Simulation summary

| formula | space group | system | functional | remark | surface energy γ [J/m2] |
|---|---|---|---|---|---|
| GaCrO3 | C2/c | (22-1) surface | r²SCAN+U | - | 1.31 |
| K1 O14 P3 U2 | Pbcn | (101) slab | r2SCAN | - | 0.73 |
| Cu3ScSe3 | R-3 | (11-26) surface | r2SCAN | - | 0.39 |
| Cu2CdZn3Ga2S8 | P1 | (01-1) surface | r2SCAN | - | 0.41 |
| arsenopyrite-type RhP₂ | P2₁/c | (001) slab | r2SCAN | - | 1.30 |
| Zr6CuO | P-1 | (1-12) surface | r2SCAN | - | 1.61 |
| Cd1 H4 O4 P2 | C2/c | (101) slab | r²SCAN+rVV10 | - | 0.28 |
| Y3PdAl3Si2 | P-62m | (11-21) surface | r2SCAN | - | 1.31 |
| Li1 S2 Tb1 | R3̄m | (101̄4) slab | r2SCAN | - | 0.52 |
| Ba6 S8 Zr1 | Fm3̄m | (210) slab | r2SCAN | - | 0.55 |
| HfZr5Si4 | P4/m | (121) surface | r2SCAN | - | 2.01 |
| Sb1 Sm1 Te1 | P4/nmm | (001) slab | r2SCAN | - | 0.33 |
| Cd4 Hg1 S5 | R3m | (112̄0) slab | r²SCAN+rVV10 | - | 0.54 |
| In2 Mg1 Sc5 | P4/mmm | (113) slab | r2SCAN | - | 1.26 |
| SrCo2In9 | P6/mmm | (11-21) surface, no spin | r2SCAN | - | 0.77 |
| Cu3 La2 Pt4 | Cmce | (151) slab | r2SCAN | - | 1.27 |
| Ge6 Y5 | Cmmm | (010) slab | r2SCAN | - | 0.79 |
| Nb1 O6 Sr2 Tm1 | Imm2 | (100) slab | r2SCAN | perhaps lowered by a distortion | 1.14 |
| As2 Ca1 Cu1 Y1 | P6₃mc | (101̄4) slab | r2SCAN | - | 1.07 |
| Al1 Fe1 Nb6 | Pm3̄ | (211) slab | r2SCAN | - | 2.36 |
| CdSiP₂ chalcopyrite | - | (103) slab | r2SCAN | - | 0.94 |
| N2 O1 Zr6 | P3̄1m | (213̄1) slab | r2SCAN | - | 1.86 |
| Dy2 Ru1 Tb1 | Pnma | (031) slab | r2SCAN | - | 1.08 |
| Au1 Rb1 S1 | Cmcm | (130) slab | r²SCAN+rVV10 | - | 0.40 |
| S1 Te2 Y6 | P2₁/c | (001) slab | r2SCAN | - | 0.87 |
| La3 Rh1 Sn1 | Pnma | (103) slab | r2SCAN | - | 0.81 |
| Bi2GeO5 | Cmc21 | (310) surface | r²SCAN+rVV10 | - | 0.91 |
| spinel MgFe₂O₄ | - | (311) slab | r2SCAN | may be polar | 1.36 |
| Sc3SiN2 | P63/mmc | (10-10) surface | r2SCAN | - | 1.38 |
| monoclinic Bi₃FeMo₂O₁₂ | - | (110) slab | r²SCAN+U | - | 0.49 |
| Cd2 S1 Se1 | R3m | (112̄0) slab | r²SCAN+rVV10 | - | 0.51 |
| Ag2 As1 Cu1 S4 | I4̄ | (213) slab | r²SCAN+rVV10 | may be polar | 0.51 |